compound & functional & remark & valence-band edge of the film above that of the substrate [eV] & conduction-band edge of the film above that of the substrate [eV] \\
\hline
α-NaFeO2-type KBiS2(11-20)/rhombohedral GeTe(11-20) heterointerface & r2SCAN+rVV10 with HSE06 band edges & - & -1.83 & -0.840 \\
tetragonal InGaP2(100) [zincblende (110)]/cubic InP(110) heterointerface & r2SCAN+rVV10 with HSE06 band edges & - & 0.00125 & 0.400 \\
trigonal Rb2PtC2(10-10)/triclinic HfZrO4(001) [baddeleyite (001)] heterointerface & r2SCAN+rVV10 with HSE06 band edges & - & 5.17 & 1.29 \\
orthorhombic ZnSiN2(010)/cubic HfO2(110) heterointerface & r2SCAN+rVV10 with HSE06 band edges & - & 1.72 & 1.17 \\
Pn-3m SiC2N4(100) on I4/mmm Ba2ZrO4(001) & r2SCAN+rVV10 with HSE06 band edges & - & -0.384 & 0.569 \\
orthorhombic AlTaO4(010)/tetragonal HgCdTe2(001) [zincblende (100)] heterointerface & r2SCAN+rVV10 with HSE06 band edges & - & -1.99 & 2.56 \\
monoclinic ZrSe3(001)/tetragonal SnO(001) heterointerface & r2SCAN+rVV10 with HSE06 band edges & - & -0.769 & -0.0642 \\
monoclinic Al2O3(100)/grossite CaAl4O7(100) heterointerface & r2SCAN+rVV10 with HSE06 band edges & - & 0.0485 & 0.807 \\
tetragonal InGaAs2(100) [zincblende (110)]/cubic C(110) heterointerface & r2SCAN+rVV10 with HSE06 band edges & - & 0.370 & -4.38 \\
trigonal Te(10-10)/monoclinic Ga4GeO8(001) heterointerface & r2SCAN+rVV10 with HSE06 band edges & - & 3.98 & 0.140 \\
trigonal La2O3(0001)/tetragonal Sm2O2Te(101) heterointerface, coincidence cell 2 & r2SCAN+rVV10 with HSE06 band edges & 4f levels left out & -2.51 & 0.741 \\
hexagonal SrAgP(0001)/cubic BaF2(111) heterointerface & r2SCAN+rVV10 with HSE06 band edges & - & 7.79 & -0.0996 \\
orthorhombic LaLuO3(100)/rhombohedral NaHoS2(10-14) heterointerface & r2SCAN+rVV10 with HSE06 band edges & 4f levels left out & -1.34 & 2.11 \\
tetragonal Ba2ZnN2(101)/cubic GaAs(111)A heterointerface, coincidence cell 4 & r2SCAN+rVV10 with HSE06 band edges & - & -1.06 & -1.18 \\
P-4m2 InGaP2(100) [zincblende (110)] on P42/mnm SnO2(100) & r2SCAN+rVV10 with HSE06 band edges & - & 3.04 & 1.97 \\
rhombohedral TlErS2(0001)/TiO2(101) (I41/amd) heterointerface & r2SCAN+rVV10 with HSE06 band edges & 4f levels left out & 3.64 & 1.86 \\
R-3 MnTiO3(0001) on R-3m Sb2Te3(0001) & r2SCAN+rVV10 with HSE06 band edges & - & -0.607 & 2.54 \\
cubic Xe(111)/monoclinic As2S3(010) heterointerface & r2SCAN+rVV10 with HSE06 band edges & - & -1.76 & 2.51 \\
NaCl-type KH(110)/orthorhombic AlGaN2(100) [wurtzite (11-20)] heterointerface & r2SCAN+rVV10 with HSE06 band edges & - & -0.684 & -0.566 \\
trigonal SnS2(0001)/rhombohedral Al2O3(0001) heterointerface & r2SCAN+rVV10 with HSE06 band edges & - & -0.366 & -6.28 \\
tetragonal Rb2HgO2(001)/TiO2(100) (P42/mnm) heterointerface & r2SCAN+rVV10 with HSE06 band edges & - & 2.25 & 2.27 \\
cubic SrTiO3(100)/zinc-blende BN(100) heterointerface & r2SCAN+rVV10 with HSE06 band edges & - & -1.42 & -3.87 \\
cubic Mg3NF3(100)/anti-K2NiF4-type Ca4Bi2O(001) heterointerface & r2SCAN+rVV10 with HSE06 band edges & - & -3.24 & 1.32 \\
t-ZrO2(100)/monoclinic Mg3P2O8(011) heterointerface & r2SCAN+rVV10 with HSE06 band edges & - & 0.572 & -0.980 \\